Crystal & System & Method & Remark & Result \\
\hline
wurtzite GaN with Mg on 16.7% of the cation sites and Ge on 16.7% of the cation sites & stress-free, one quasi-random Ga32Mg8Ge8N48 cell, lowest unconstrained path found for polarization reversal in 48 formula units & HSE06 on r²SCAN+rVV10 geometries & not checked against measurements & switching barrier 98.9 meV per formula unit \\
bare Si(100), with buckled dimers (p(2×2)) & band of the rock of CH2 bonded to C and N (mixed with the rock of CH3 bonded to C; 4 modes per cell) at the reacting site after the step Hf(NEtMe)4 → Hf(NEtMe)3* + NEtMe*, 1.2 nm² cell & PBEsol & not checked against measurements; the product may have lower forms & infrared intensity (per cell, field normal to the surface) 1.9 km/mol \\
reaction Mo((CH3)3CN)2Cl2(g) + SiH4(g) → Mo(s) + 2 CH3C(CH2)CH3(g) + SiCl2(g) + 3 H2(g) + N2(g) & - & ωB97M(2) with measured sublimation enthalpies & the same calculation in ωB97M-V missed its lab check & reaction enthalpy at 298 K 1.74 eV \\
an O vacancy with added N near the interface of amorphous Al2O3 on ZnO(11-20) & 0.5 Å into the amorphous Al2O3 from interface 1 & HSE06 & one site in one model; not checked against measurements & binding energy (positive if bound) relative to a free N atom (charge 0 before and after) 5.72 eV \\
CH₃CH(CH₃)OH on Si/Ti-terminated Ti₅Si₃(0001) & - & rev-vdW-DF2 & the program warned about an electronic state & shortest bond from adsorbate O to surface Ti 2.12 Å; C-C bond length within the adsorbate 1.51 Å; C-O bond length within the adsorbate 1.48 Å \\
H interstitial near where HfO₂ meets the (0001) face of GaN & 1.0 Å deep in amorphous HfO₂, from the Ga-face GaN(0001) interface (no. 1), bonded to 1 O (charge +1) or 2 Hf (charge -1), E_F at the GaN valence-band edge, referred to H₂ molecules & r2SCAN & one site in one model; not converged with the cell's size; not checked against measurements & formation energy (charge -1) 2.37 eV \\
Ge–Sn bond oxidation in GeF₃-SnH₃ (GeSn model cluster) by aqueous HO₂⁻ & 1 M etchant, +3 explicit H2O, multi-step oxidation & ωB97M-V/C-PCM//B3LYP-D4 & this method missed its lab check; another path, with a much lower barrier, may be taken instead; a lower path may exist; probably too high, as this functional overestimates saddles with a long O-O bond & Gibbs energy barrier at 25 °C (largest rise from the reactants or any minimum reached first, even off the path) 79.1 kJ/mol; log10 of the Eyring rate per bond in s⁻¹ (25 °C, 1 mol/L of etchant) -1.1 \\
hydroxylated (0001) slab of hexagonal La₂O₃ (OH coverage: 10.0 nm⁻²) & O atom (in C4H13N2OZr; bonded to H and Zr; accepting an H bond from O) of the adsorbed product of the step O-Zr(NMe2)3* + H2O → O-Zr(NMe2)2(OH)* + HNMe2 (earlier: Zr(NMe2)4 binds at O-H and loses NMe2 as HNMe2), coverage = 0.83/nm2 & r²SCAN ΔSCF on r²SCAN+rVV10 geometries & its lab check passed, but had no case like this; one of several forms of this termination; the surface is metastable, as it has a lower form; the product may have lower forms; a little less sure, as it converged slowly & core-level O 1s binding energy (from the vacuum level of the adsorbate-free surface, calibrated to one measured line) 534.29 eV \\